Simulation summary

| Crystal | System | Method | Remark | Initial-state ΔBE(O 1s) vs. the O mean in the defect-free film [eV] | O 1s BE shift (initial state only, same atom, defective minus pristine) [eV] |
|---|---|---|---|---|---|
| amorphous-phase Ga$_2$O$_3$ | O atom (bonded to 3 Ga; to 4 Ga without the defect; 2.19 Å from the defect) at an O vacancy (charge +2; the missing O was bonded to 3 Ga; nearest metals Ga at 2.1 Å, Ga at 2.1 Å, Ga at 2.2 Å, Ga at 3.1 Å and Ga at 3.1 Å) | r2SCAN | not checked against measurements; a learned potential made the glass; without the cell's charged background, about 0.2 eV higher per unit of positive charge; with the core hole its sign may differ | 0.12 | 0.48 |